Task: estimate the GGA-PBEsol result for Lu3BiO4Br4 in I4mm, #107.
Answer: mean electron effective mass 0.46 m_e

Q: What does AK13 give for Mg3HgZn2Te6 in P3m1, #156?
A: The mean electron effective mass is 0.23 m_e.

Q: What does GGA-PBEsol give for ordered Cs0.5K1.5Se in P-4m2, #115?
A: The mean electron effective mass is 0.32 m_e.

Q: What does GGA-PBEsol give for Sr2PtSe in R-3m, #166?
A: The mean electron effective mass is 0.22 m_e.

Q: What does GGA-PBEsol give for Li2CaMgBr4Cl2 in P1, #1?
A: The mean electron effective mass is 0.35 m_e.

Task: estimate the r²SCAN+rVV10 result for K2Li2TeSe in Pmc21, #26.
Answer: mean electron effective mass 0.28 m_e

Task: estimate the HSE06 hybrid DFT result for Ba2ZnSeO6 in Fm-3m, #225.
Answer: mean electron effective mass 0.22 m_e

Task: estimate the mBEEF result for LaLuCu2O4 in P-3m1, #164.
Answer: mean electron effective mass 0.82 m_e

Task: estimate the GGA-PBEsol result for NaSrAlF6 in P312, #149.
Answer: mean electron effective mass 0.55 m_e

Q: What does GGA-PBEsol give for LuGeNO2 in Imma, #74?
A: The mean electron effective mass is 0.79 m_e.

Task: estimate the TM result for RbCsAg3AuP2 in Cm (remark: doubtful).
Answer: mean electron effective mass 0.24 m_e

Q: What does r2SCAN meta-GGA give for Ra4AsP3H4 in R3m, #160?
A: The mean electron effective mass is 0.48 m_e.

Q: What does GGA-PBEsol give for CsKP2O4 in C2?
A: The mean electron effective mass is 1.17 m_e.

Q: What does WC give for CsScC2S6 in R-3?
A: The mean electron effective mass is 0.69 m_e.

Task: estimate the TPSS result for MgSiO3 in R3c.
Answer: mean electron effective mass 0.40 m_e

Q: What does GLLB-SC give for SrZn2P2 in P-3m1 (remark: doubtful)?
A: The mean electron effective mass is 0.22 m_e.

Task: estimate the r²SCAN+D3(BJ)-ATM result for In2Al3GaP6 in P1, #1.
Answer: mean electron effective mass 0.35 m_e

Q: What does r2SCAN meta-GGA give for Ga4SiGeS2 in I-4, #82?
A: The mean electron effective mass is 0.11 m_e.

Task: estimate the HSE06+D3(BJ) result for HfVBr6 in P-31m, #162.
Answer: mean electron effective mass 1.06 m_e

Q: What does mBEEF give for Ca2SnP2 in Cmc21?
A: The mean electron effective mass is 3.69 m_e.

Q: What does LMBJ give for Sc2AlN3 in Pmmn, #59?
A: The mean electron effective mass is 0.47 m_e.

Q: What does r2SCAN meta-GGA give for BaAl2ZrO6 in P-3m1, #164?
A: The mean electron effective mass is 1.74 m_e.

Q: What does GGA-PBEsol give for Be2Zn3CdTe6 in P1, #1?
A: The mean electron effective mass is 0.14 m_e.

Q: What does r2SCAN meta-GGA give for RbYSTe in R3m, #160?
A: The mean electron effective mass is 0.55 m_e.

Task: estimate the r2SCAN meta-GGA result for MgPSe2Br in C2/m, #12 (remark: doubtful).
Answer: mean electron effective mass 0.36 m_e

Task: estimate the vdW-DF result for GaTaO4 in C2/m (remark: doubtful).
Answer: mean electron effective mass 1.48 m_e

Task: estimate the GGA-PBEsol result for SrY2O4 in Cmcm.
Answer: mean electron effective mass 0.71 m_e

Task: estimate the M11-L result for MgAl2GeN4 in I-42m.
Answer: mean electron effective mass 0.31 m_e

Task: estimate the AM05+U result for PbZn3Se3Te in Pmm2, #25.
Answer: mean electron effective mass 0.29 m_e

Task: estimate the HSE06 hybrid DFT result for InAl2AsP2 in P3m1, #156.
Answer: mean electron effective mass 0.33 m_e

Task: estimate the r2SCAN meta-GGA result for Pb4Cd2Se3Te3 in Cm, #8 (remark: doubtful).
Answer: mean electron effective mass 0.21 m_e

Q: What does AM05 give for Be2Hg2STe3 in Pmm2, #25 (remark: doubtful: the gap is so narrow that the bands may be inverted)?
A: The mean electron effective mass is 0.06 m_e.